Simulation summary

ScBiBa2O5 in Cmc2_1, no. 36; r2SCAN; mean electronic permittivity 4.68